{"compound": "Nb2CN", "space_group": "Fd-3m", "method": "vdW-DF", "mean density of states in a window of roughly ±0.4 eV centred on EF [states/eV per atom]": 0.363}
{"compound": "AgHV2O6", "space_group": "R3", "method": "GW (G0W0 from PBE)", "calculated E_gap [eV]": 2.0}